α-cristobalite SiO$_2$(101) slab with 4.9 single Si–OH groups per square nanometer of surface, reaction O-BCl2* + H2O2 → O-BCl(OOH)* + HCl (co-reactant's ligand exchange; following O-H* + BCl3 → O-BCl2* + HCl; the grafted B is bonded to one O of the surface), 1.63 nm² cell
functional: transition-state theory on HSE06-D3(BJ)//r²SCAN+rVV10 with a ωB97M-V cluster correction
remark: r2SCAN+rVV10 missed its lab check on barriers
log10 of the rate constant (s⁻¹) for reaction from the adsorbed state at 300 °C: 9.1
log10 of the rate constant (s⁻¹) for reaction from the adsorbed state at 400 °C: 9.6